Computed values

With derived from HSE06, and from the study of self-trapping (r2SCAN, with the carrier's self-interaction removed), with any spin-orbit correction, we obtain for 3R delafossite CuO2Y a theoretical conduction band minimum relative to the small hole polaron level, with any spin-orbit correction to E_g of 3.30 eV.
Calculations on Fe4CoAl2 [R-3m] with r²SCAN yield a calculated density of 6.67 g/cc, a formation energy ΔE_cp relative to the most competing phases of 72 meV atom⁻¹, a cohesive energy of 4.56 eV atom⁻¹ and a N(E_F) of 0.71 per eV per atom.
With r²SCAN, we obtain for trigonal CO2Ti6(2-1-12) [P-31m] an electron work function of 3.44 eV.
With r²SCAN, we obtain for monoclinic zirconium tantalum nitride (ZrTa3N6) [P21/m] a magnetic moment of 0.00 μB per atom.
Calculations on monoclinic lanthanum phosphide (LaP7) [P21/c] with r2SCAN+rVV10 yield a mean atomic volume of 20.4 Å^3/atom.
With r2SCAN+rVV10, we obtain for hexagonal In2SeTe [P-6m2] a mean atomic volume of 32.5 Å^3/atom.
With r2SCAN+rVV10, we obtain for orthorhombic Ag2Se2SnTe [Cmc21] a formation enthalpy of -0.20 eV atom⁻¹.
Calculations on Ag2SnTe2Se [Cmc21] with HSE06 yield a valence-band N_v*K* at the HSE06 level of 1.0, a minimum effective mass of holes over all directions at the HSE06 level of 0.37 mₑ, a HSE06-calculated hole mass m_h along the highest-mass direction of 3.76 mₑ, a HSE06 minimum direct VB1–VB2 splitting near the VBM of 0.10 eV, an assured hole Fermi surface complexity factor (HSE06) of 1.0 and an assured valence-band density of states effective mass at the HSE06 level of 0.67 mₑ.
With r2SCAN+rVV10, we obtain for Pb8Sn7TaTe16 [Cm] a bulk modulus B of 37 GPa.
With r2SCANh, we obtain for CuZn2InSe4 [I-42m] a theoretical band gap E_g of 1.38 eV.
Calculations on tetragonal intermetallic CaPdHg5 [P4/mmm] with r²SCAN yield a calculated density of 11.43 g/cc, a formation energy ΔE_cp relative to the most competing phases of 6 meV atom⁻¹, a cohesive energy of 1.54 eV atom⁻¹ and a N(E_F) of 0.37 per eV per atom.
Calculations on the (13-1) surface of BeZn7In8P8S8 [P1] with r²SCAN yield a surface energy γ of 0.54 J/m2.
With B3LYP, we obtain for Si28BC3 [I-43m] a magnetic moment of 0.00 μB per atom.
With r²SCAN, we obtain for trigonal titanium vanadium carbide (Ti2VC3) [P-3m1] a calculated density of 5.22 g/cc, a formation energy ΔE_cp relative to the most competing phases of 15 meV atom⁻¹, a cohesive energy of 6.98 eV atom⁻¹ and a N(E_F) of 0.35 per eV per atom.
With r²SCAN, we obtain for scheelite-type BaMoO4 [I41/a] a calculated density of 4.91 g/cc, a formation energy ΔE_cp relative to the most competing phases of -116 meV atom⁻¹ and a cohesive energy of 5.93 eV atom⁻¹. Experiment gives it a density of 4.975 g/cm³ (scheelite).
Calculations on the (110) surface of LiWRu2 [Fm-3m] with r²SCAN yield an electron work function of 4.36 eV.
Calculations on the neutral V(Se) defect in orthorhombic barium yttrium indium selenide (Ba2YInSe5) [Cmc21] with r2SCAN+rVV10 yield a total magnetic moment change ΔM upon vacancy formation of 0.00 Bohr magnetons.
With r2SCAN+rVV10, we obtain for orthorhombic intermetallic Ca3Ni2Al9(010) [Immm] (ISPIN = 1) a surface energy γ of 1.14 J/m2.
Calculations on trigonal intermetallic Pt3Be2(10-13) [P-3m1] with r²SCAN yield an electron work function of 5.03 eV.
Calculations on an isolated Ge solute atom in monoclinic hafnium niobium carbide (HfNb5C6) [C2/m] with r²SCAN yield a solution energy of Ge on the C site of 3.60 eV, a heat of solution of germanium on the carbon sublattice at the solubility limit of 3.60 eV and a relaxation volume of Ge on the C site of 12.9 Å3.
Calculations on the Na(Pb) defect in β-OPb [Pbcm] with r2SCAN+rVV10, against HSE06's band edges yield a donor ionization energy of 2.52 eV, an energy of the defect's acceptor level (E_VBM = 0) of 0.55 eV, a distance of the deepest charge transition level from the closer band edge of 0.55 eV, a defect emission peak energy of 1.68 eV and a classical carrier capture barrier ΔE_b of 0.97 eV.
With r²SCAN, we obtain for a (01-18) slab of rhombohedral yttrium hafnium nitride (YHf3N4) [R-3m] a r2SCAN energy change on adsorption of H2 without dissociation of -0.11 eV.
Calculations on orthorhombic AsBiCd2O6 [Cmc21] with PBEsol yield an average surface energy γ_avg of the Wulff particle of 0.53 J/m2.
With PBEsol, we obtain for L21 GaNi2Ti a calculated density of 7.95 g/cc, a formation energy ΔE_cp relative to the most competing phases of -35 meV atom⁻¹ and a N(E_F) of 0.88 per eV per atom.